At the DFT-r2SCAN level, ScMg$_{2}$Ni$_{9}$ (#166) shows a nearest neighbours (Ni–Ni) of 2.35 Å, a nearest neighbours (Sc–Ni) of 2.73 Å and a nearest neighbours (Mg–Ni) of 2.74 Å.

According to r2SCAN+rVV10, Fr$_{2}$PaPo$_{3}$ (#12) has a nearest neighbours (Pa–Po) of 3.20 Å and a nearest neighbours (Fr–Po) of 3.72 Å.

At the r2SCAN+rVV10 level, Fr$_{3}$BeCl$_{5}$ (#140) shows a nearest neighbours (Be–Cl) of 2.04 Å and a nearest neighbours (Fr–Cl) of 3.44 Å.

At the DFT-r2SCAN level, Ba4Au3Al (Pmm2) shows a nearest neighbours (Au–Al) of 2.70 Å, a nearest neighbours (Au–Au) of 3.02 Å, a nearest neighbours (Ba–Au) of 3.34 Å and a nearest neighbours (Ba–Al) of 3.38 Å.

At the r2SCAN+rVV10 level, CdGaF$_{5}$·7H$_{2}$O (#2) shows a nearest neighbours (O–H) of 0.97 Å, a nearest neighbours (H–F) of 1.63 Å, a nearest neighbours (Ga–F) of 1.87 Å and a nearest neighbours (Cd–O) of 2.24 Å.

At the DFT-r2SCAN level, YSc$_{2}$As$_{3}$ (#164) shows a nearest neighbours (Sc–As) of 2.76 Å and a nearest neighbours (Y–As) of 2.87 Å.

According to DFT-r2SCAN, Ag$_{6}$In (#148) has a nearest neighbours (Ag–Ag) of 2.82 Å and a nearest neighbours (In–In) of 2.89 Å.

According to DFT-r2SCAN, TaFe$_{5}$Al$_{4}$ (#123) has a nearest neighbours (Fe–Al) of 2.50 Å and a nearest neighbours (Ta–Fe) of 2.61 Å.

According to r2SCAN+rVV10, Rb$_{2}$PuBr$_{6}$ (#225) has a nearest neighbours (Pu–Br) of 2.74 Å and a nearest neighbours (Rb–Br) of 3.81 Å.

According to r2SCAN+rVV10, Tl$_{2}$AgAsCl$_{6}$ (#87) has a nearest neighbours (As–Cl) of 2.49 Å, a nearest neighbours (Ag–Cl) of 2.62 Å and a nearest neighbours (Tl–Cl) of 3.26 Å.

At the r2SCAN+rVV10 level, CsYBeSe3 (Cmcm) shows a nearest neighbours (Be–Se) of 2.23 Å, a nearest neighbours (Y–Se) of 2.80 Å and a nearest neighbours (Cs–Se) of 3.60 Å.

According to r2SCAN+rVV10, La$_{3}$BiTe$_{6}$ (#36) has a nearest neighbours (Bi–Te) of 2.94 Å and a nearest neighbours (La–Te) of 3.18 Å.